First-principles data

crystal, space group, case, theory, atomic volume [Å3/atom]
Au₂InSn, Pmmn, initial space group Pmmn, PBEsol, 22.1
Nb₃Ru₄Pt, I4/mmm, -, PET-OMat-S (machine-learned potential), 15.9
Sr₃Bi₂Se₆, R3̄m, uniaxially strained by +2.4% along [11̄00], r²SCAN+D3(BJ), 30.0
Sr₅Se₂S₂Te, Immm, -, PET-OMat-S (machine-learned potential), 31.3